Computed values

Hf2TiS6 [C2/m, monoclinic], Nb at the Hf position; DD-RSH-CAM; ε(+/0) − Ev 0.87 eV; Ec − ε(+/0) 0.64 eV
Cd4BeS5 [I-4, tetragonal], N at the S position, 8g site at (0.08, 0.82, 0.79); r2SCAN with HSE06 band edges (remark: further charges may be stable); ε(2+/+) − Ev 0.42 eV; Ec − ε(2+/+) 2.17 eV; ε(+/-) − Ev 0.68 eV; Ec − ε(+/-) 1.92 eV
CdGa4P4S [R3m, rhombohedral], Ga antisite on the Cd site; r2SCAN with HSE06 band edges (remark: further charges may be stable); ε(+/-) − Ev 1.96 eV; Ec − ε(+/-) 0.40 eV
HfZrO4 [Pc], Si on Hf's site next to a vacancy of Zr, an ordered alloy; PBE0 (remark: the host may rearrange around Si_Hf–v_Zr(-1); Si_Hf–v_Zr(-4) may not be converged; Si_Hf–v_Zr can rearrange into a lower defect); ε(-/4-) − Ev 2.01 eV